Simulation summary

formula; case; functional; remark; Arrhenius activation energy of molecular desorption (250 °C) [eV]; log10 of the prefactor of molecular desorption in s⁻¹ (250 °C); log10 of the rate constant of molecular desorption in s⁻¹ (150 °C); log10 of the rate constant of molecular desorption in s⁻¹ (250 °C)
methylated amorphous SiO2 (a model of SiOCH), with 2.8 Si-CH3 and 1.4 OH per nm²; "dicarbonyl(cyclopentadienyl)(ethyl)ruthenium adsorbed on a full inhibitor layer of bis(dimethylamino)dimethylsilane (bound by SiMe2(NMe2)2 + H* → SiC4H12N* + C2H7N; 0.7 per nm²), 1.45 nm² cell"; transition-state theory on r2SCAN+rVV10; "not checked against measurements; one patch of a glass that a learned potential made; the slab may have a lower form; with estimated vibrations"; 0.54; 17.9; 11.4; 12.7